| Compound | Symmetry | Functional | Result |
|---|---|---|---|
| Nb₂W₅ | R-3m | PET-MAD-S 1.6 (machine-learned potential) | shear modulus (Hill average) 97.45 GPa; Young's modulus (Hill average) 251.0 GPa; elastic constant C11 329.0 GPa; elastic constant C12 132.7 GPa; elastic constant C13 132.7 GPa; elastic constant C33 322.6 GPa |
| LuMgNO | P4/mmm | DFT-LDA | hole mass (harmonic mean over directions) 0.233 m_e |
| LaAuAl₅ | P4/mmm | r2SCAN meta-GGA | resistivity from phonons at 300 K (in the basal plane) 17.95 μΩ cm; resistivity from phonons at 300 K (along c) 47.19 μΩ cm; electron-phonon coupling constant λ 0.507; electrons' mean free path at 300 K 8.252 nm |
| NbRhPtZn | I-4m2 | r2SCAN meta-GGA | density of states within about 0.2 eV of the Fermi level 0.375 states/eV per atom; mean Fermi velocity 3.283 10⁵ m/s; Drude plasma energy (mean over directions) 2.981 eV; Drude plasma energy (in the basal plane) 2.387 eV; Drude plasma energy (along c) 3.906 eV; resistivity times mean free path, ρλ (mean over directions) 25.13 10⁻¹⁶ Ω m² |